First-principles data

Q: What does r2SCAN give for AgBiO2 (R-3m, rhombohedral)?
A: The calculated minimum direct band gap is 2.333 eV.

Q: What does PBEsol give for Ga2AlAs3 (Imm2, orthorhombic) ((001) in-plane biaxial strain of -1%)?
A: The volume per atom is 23 Å3/atom.